Calculated properties

crystal  symmetry  system  theory  remark  result
hexagonal Ba2Cl2PTl  P-6m2  uniaxial [1-100] strain of -1.5%  rev-vdW-DF2  -  strain energy 0.759 meV per atom; tension-positive uniaxial stress -0.455 GPa
triclinic Mo2NiW2  P1  -1.5% (001) biaxial strain  PET-OMat-S (machine-learned potential)  -  strain energy 4.615 meV per atom; mean in-plane stress σ_∥ (positive = tensile) -3.297 GPa
hexagonal Ge2RuSn3Y3  P-62m  uniaxial [1-100] strain of -1.5%  HSE06  doubtful  strain energy -1.794 meV per atom
Ba2SnTe3  C2/c  -1.5% biaxial strain in the (001) plane  r2SCAN  -  strain energy 3.722 meV per atom; mean in-plane stress σ_∥ (positive = tensile) -0.953 GPa
Na2BaSrB2O6  Cm  +2% biaxial strain in the (100) plane, other dimensions held  r2SCAN  -  strain energy 4.948 meV per atom; mean in-plane stress σ_∥ (positive = tensile) 3.226 GPa
orthorhombic BiF5N2  Immm  biaxially strained by +3% in the (100) plane, cell otherwise fixed  r2SCAN+D3(BJ)  -  strain energy -0.686 meV per atom; mean in-plane stress σ_∥ (positive = tensile) 0.521 GPa
zinc-blende InSb  F-43m  +1.6% biaxial strain in the (110) plane, other dimensions held  PET-MAD-S 1.6 (machine-learned potential)  -  strain energy 5.903 meV per atom; mean in-plane stress σ_∥ (positive = tensile) 1.607 GPa
CoNi5  P2/m  +1% biaxial strain in the (100) plane  MEAM (force field)  -  strain energy 2.412 meV per atom; mean in-plane stress σ_∥ (positive = tensile) 3.481 GPa